Within rev-vdW-DF2 on r2SCAN+rVV10 geometries, single Ga atom on unsupported 1H-phase MoSe2 monolayer with a Mo vacancy and three of the Se atoms bonded to it also missing, cut from the upper face (remark: the same calculation in r2SCAN+rVV10 missed its lab check) is found to have a binding energy (at its deepest site, against the free atom, positive if bound) of 2.90 eV, an energy relative to the free atom (at the transition state for passing through) of -2.28 eV, an energy relative to an adatom on the pristine sheet (at its deepest site) of -1.78 eV and an energy relative to an adatom on the pristine sheet (at the transition state for passing through) of -1.16 eV.
Within PBEsol on rescaled r2SCAN geometries, the Al-H pair (Al on Rh's site and interstitial H) in Rh in Fm-3m (108-site supercell) (remark: not checked against measurements) is found to have a binding energy (of the most stable configuration found, positive if they attract) of 0.052 eV.
The Ru-N pair (Ru on Mo's site and interstitial N) in Mo in Im-3m (108-site supercell, 2.17 Å apart, sharing 4 host neighbours, N beside 5 Mo) was studied in DFT-r2SCAN (remark: not checked against measurements; the interaction reaches far, so further shells and periodic images may matter), where its binding energy (positive if they attract) equals -0.105 eV.
The C_Ni–O_Ni defect pair, with both C and O off-center, in NiAl (nickel monoaluminide) in #221 (CsCl-type, 108 sites, relaxed pair distance 2.79 Å, unrelaxed site spacing 4.05 Å, sharing 2 host nearest neighbours, C neighbours 1 Ni + 4 Al, O neighbours 4 Al + 1 Ni) was studied in PBEsol on rescaled r2SCAN geometries (remark: not checked against measurements; the lone C has another site of nearly the same energy; may include binding to the vacancies beside the guests), where its binding energy (positive if they attract) equals 0.385 eV.
one Sr atom on free-standing graphene bearing a double vacancy with 4 rim substitutions alternating between N and O was studied in HSE06+rVV10 on r2SCAN+rVV10 geometries (remark: the same calculation in r2SCAN+rVV10 missed its lab check), where its binding energy (at its deepest site, against the free atom, positive if bound) equals 3.78 eV, its energy relative to the free atom (at the transition state for passing through) equals -1.69 eV, its energy relative to an adatom on the pristine sheet (at its deepest site) equals -2.77 eV and its energy relative to an adatom on the pristine sheet (at the transition state for passing through) equals -0.67 eV.
Sr adatom on a free-standing 1H-MoSe2 monolayer with a V_Se2 column vacancy (top and bottom Se of the same column missing) was studied in rev-vdW-DF2 on r2SCAN+rVV10 geometries (remark: the same calculation in r2SCAN+rVV10 missed its lab check), where its binding energy (at its deepest site, against the free atom, positive if bound) equals 3.14 eV, its energy relative to the free atom (at the transition state for passing through) equals 1.35 eV, its energy relative to an adatom on the pristine sheet (at its deepest site) equals -2.14 eV and its energy relative to an adatom on the pristine sheet (at the transition state for passing through) equals 2.35 eV.
one Pt atom on free-standing monolayer 1H-MoS2 with two S vacancies, one in each face and as close as they can be, at 2% biaxial tension was studied in RPBE on r2SCAN+rVV10 geometries (remark: the same calculation in r2SCAN+rVV10 missed its lab check), where its binding energy (at its deepest site, against the free atom, positive if bound) equals 4.55 eV and its energy relative to an adatom on the pristine sheet (at its deepest site) equals -2.26 eV.
Within HSE06-D3(BJ) on r2SCAN+rVV10 geometries, one Se atom on freestanding h-BN monolayer with a 4-atom nanopore (one B and its 3 nearest neighbours missing) (remark: barely checked against measurements) is found to have a binding energy (at its deepest site, against the free atom, positive if bound) of 4.44 eV and an energy relative to an adatom on the pristine sheet (at its deepest site) of -3.96 eV.
Within r2SCAN+rVV10, one In atom on free-standing pristine monolayer 1H-WSe2 (remark: this method missed its lab check) is found to have a binding energy (at its deepest site, against the free atom, positive if bound) of 0.91 eV.
The interstitial-interstitial B–C complex in Ru (elemental ruthenium) in #194 (96 atoms in the defect-free supercell) was studied in DFT-r2SCAN (remark: not checked against measurements; may not be converged with the cell's size), where its binding energy (of the most stable configuration found, positive if they attract) equals 0.042 eV.
The Si-Ti pair (Si on Cu's site and Ti on Cu's site) in Cu in Fm-3m (108-site supercell, 2.63 Å apart, on lattice sites 2.53 Å apart, sharing 4 host neighbours) was studied in PBEsol on rescaled r2SCAN geometries (remark: the same calculation in r2SCAN missed its lab check on indium's pairs in Cu and Ag), where its binding energy (positive if they attract) equals 0.059 eV.
Within HSE06-D3(BJ) on r2SCAN+rVV10 geometries, one Se atom on free-standing graphene with a four-atom hole (one C and its three neighbours) (remark: barely checked against measurements; a lower site may be missing) is found to have a binding energy (at its deepest site, against the free atom, positive if bound) of 3.88 eV.
The interstitial-interstitial H–O complex in Co (cobalt metal) in #225 (108 atoms in the defect-free supercell) was studied in DFT-r2SCAN (remark: not checked against measurements; r2SCAN overstates cobalt's moment), where its binding energy (of the most stable configuration found, positive if they attract) equals 0.038 eV.
Within r2SCAN+rVV10, single Nb atom on unsupported 1H-phase MoSe2 monolayer with a Mo vacancy and three of the Se atoms bonded to it also missing, cut from the upper face (remark: this method missed its lab check) is found to have a binding energy (at its deepest site, against the free atom, positive if bound) of 8.02 eV, an energy relative to the free atom (at the transition state for passing through) of -7.80 eV, an energy relative to bulk Nb (at its deepest site) of -1.26 eV, an energy relative to bulk Nb (at the transition state for passing through) of -1.04 eV, an energy relative to an adatom on the pristine sheet (at its deepest site) of -5.83 eV and an energy relative to an adatom on the pristine sheet (at the transition state for passing through) of -5.61 eV.
Within HSE06-D3(BJ) on r2SCAN+rVV10 geometries, one Br atom on free-standing graphene with a hole left by removing the six carbons of one ring (remark: barely checked against measurements; a lower site may be missing) is found to have a binding energy (at its deepest site, against the free atom, positive if bound) of 4.08 eV, an energy relative to ½ Br2 (at its deepest site) of -2.93 eV and an energy relative to an adatom on the pristine sheet (at its deepest site) of -3.50 eV.
a single Cl atom on free-standing graphene with a divacancy whose 4 edge carbons are substituted by N was studied in rev-vdW-DF2 on r2SCAN+rVV10 geometries (remark: barely checked against measurements; a lower site may be missing), where its binding energy (at its deepest site, against the free atom, positive if bound) equals 0.96 eV, its energy relative to ½ Cl2 (at its deepest site) equals 0.46 eV and its energy relative to an adatom on the pristine sheet (at its deepest site) equals 0.11 eV.
Within r2SCAN+rVV10, single Zr adatom on a free-standing pristine 1T-PtSe2 monolayer (remark: this method missed its lab check; at its deepest site the atom has taken the place of one Pt, which it pushed off) is found to have a binding energy (at its deepest site, against the free atom, positive if bound) of 7.23 eV and an energy relative to bulk Zr (at its deepest site) of -1.28 eV.
one Sr atom on free-standing monolayer 1H-WS2 with two neighbouring S vacancies in the upper face was studied in r2SCAN+rVV10 (remark: this method missed its lab check), where its binding energy (at its deepest site, against the free atom, positive if bound) equals 4.11 eV, its energy relative to the free atom (at the transition state for passing through) equals 5.16 eV, its energy relative to bulk Sr (at its deepest site) equals -2.13 eV, its energy relative to bulk Sr (at the transition state for passing through) equals 7.14 eV, its energy relative to an adatom on the pristine sheet (at its deepest site) equals -2.85 eV and its energy relative to an adatom on the pristine sheet (at the transition state for passing through) equals 6.42 eV.
one Mn atom on free-standing pristine monolayer h-BN, at 6% biaxial tension was studied in RPBE on r2SCAN+rVV10 geometries (remark: the same calculation in r2SCAN+rVV10 missed its lab check), where its binding energy (at its deepest site, against the free atom, positive if bound) equals -0.08 eV and its energy relative to the free atom (at the transition state for passing through) equals 3.55 eV.
Within RPBE on rescaled r2SCAN geometries, the As_Si-H_i pair in NiSi (nickel monosilicide) in #62 (MnP-type structure, 96-site supercell, separation 2.61 Å, 2 shared host neighbours, H with 3 Ni and 2 Si neighbours) (remark: not checked against measurements) is found to have a binding energy (positive if they attract) of -0.034 eV.
one V atom on free-standing monolayer 1H-MoTe2 with two Te vacancies, one in each face and as close as they can be was studied in RPBE on r2SCAN+rVV10 geometries (remark: the same calculation in r2SCAN+rVV10 missed its lab check), where its binding energy (at its deepest site, against the free atom, positive if bound) equals 3.75 eV, its energy relative to the free atom (at the transition state for passing through) equals -2.88 eV, its energy relative to an adatom on the pristine sheet (at its deepest site) equals -2.28 eV and its energy relative to an adatom on the pristine sheet (at the transition state for passing through) equals -1.41 eV.
Within RPBE on rescaled r2SCAN geometries, the Ru_Al-N_i pair in Al (aluminium) in #225 (108-site supercell, pair separation 3.45 Å, 2 common host neighbors, N coordinated by 4 Al) (remark: not checked against measurements; may not be converged with the k-mesh) is found to have a binding energy (positive if they attract) of -0.033 eV.
A pair of substitutional In and Ni atoms on the Ag sublattice of Ag (metallic silver) in #225 (108 atoms in the defect-free supercell) was studied in PBEsol on rescaled r2SCAN geometries (remark: the same calculation in r2SCAN missed its lab check on indium's pairs in Cu and Ag), where its binding energy (of the most stable configuration found, positive if they attract) equals 0.097 eV.
The Mn_Ir-N_i pair in Ir (iridium) in #225 (4.22 Å pair in a 108-site cell, 1 host atom common to both first shells, N–Ir coordination number 4) was studied in DFT-r2SCAN (remark: not checked against measurements; the functionals find different magnetic states), where its binding energy (positive if they attract) equals 0.057 eV.
The defect pair of interstitial oxygen and off-center chlorine substituting for aluminum in CuAl2 (copper dialuminide) in #140 (θ phase, 96-atom host supercell) was studied in RPBE on rescaled r2SCAN geometries (remark: not checked against measurements; the lone Cl has another site of nearly the same energy; may include binding to the vacancy beside Cl), where its binding energy (of the most stable configuration found, positive if they attract) equals 0.323 eV.
Re adatom on free-standing O-doped 1H-MoTe2 monolayer (one upper-face Te replaced by O) was studied in RPBE on r2SCAN+rVV10 geometries (remark: the same calculation in r2SCAN+rVV10 missed its lab check), where its binding energy (at its deepest site, against the free atom, positive if bound) equals 3.81 eV, its energy relative to the free atom (at the transition state for passing through) equals -2.80 eV, its energy relative to an adatom on the pristine sheet (at its deepest site) equals -3.07 eV and its energy relative to an adatom on the pristine sheet (at the transition state for passing through) equals -2.06 eV.
Within rev-vdW-DF2 on r2SCAN+rVV10 geometries, a free-standing graphene sheet with one Si atom on it and a V_6 pore (one missing hexagon) whose 6 edge atoms are replaced by O (remark: barely checked against measurements) is found to have a binding energy (at its deepest site, against the free atom, positive if bound) of 2.78 eV.
The Cu_Ru-C_i pair in RuAl (ruthenium monoaluminide) in #221 (CsCl-type structure, 108-site supercell, separation 4.70 Å, 1 shared host neighbour, C with 2 Al and 4 Ru neighbours) was studied in RPBE on rescaled r2SCAN geometries (remark: not checked against measurements), where its binding energy (positive if they attract) equals -0.069 eV.
one Br atom on free-standing monolayer h-BN with a four-atom hole (one N and its three neighbours) whose 6 rim atoms each carry one H was studied in HSE06-D3(BJ) on r2SCAN+rVV10 geometries (remark: barely checked against measurements), where its binding energy (at its deepest site, against the free atom, positive if bound) equals 0.56 eV, its energy relative to ½ Br2 (at its deepest site) equals 0.59 eV and its energy relative to an adatom on the pristine sheet (at its deepest site) equals -0.13 eV.
a single Na adatom on freestanding graphene with one C vacancy, lattice expanded 4% in both in-plane directions was studied in RPBE on r2SCAN+rVV10 geometries (remark: the same calculation in r2SCAN+rVV10 missed its lab check), where its binding energy (at its deepest site, against the free atom, positive if bound) equals 1.98 eV, its energy relative to the free atom (at the transition state for passing through) equals 2.35 eV, its energy relative to an adatom on the pristine sheet (at its deepest site) equals -1.16 eV and its energy relative to an adatom on the pristine sheet (at the transition state for passing through) equals 3.18 eV.
one F atom on free-standing monolayer 1H-MoS2 with one S vacancy in the upper face was studied in HSE06-D3(BJ) on r2SCAN+rVV10 geometries (remark: barely checked against measurements), where its binding energy (at its deepest site, against the free atom, positive if bound) equals 4.27 eV, its energy relative to ½ F2 (at its deepest site) equals -3.52 eV and its energy relative to an adatom on the pristine sheet (at its deepest site) equals -3.14 eV.
Within RPBE-D3(0) on r2SCAN+rVV10 geometries, one S atom on free-standing monolayer 1H-MoS2 with two S vacancies, one in each face and as close as they can be (remark: barely checked against measurements) is found to have a binding energy (at its deepest site, against the free atom, positive if bound) of 5.58 eV and an energy relative to an adatom on the pristine sheet (at its deepest site) of -3.55 eV.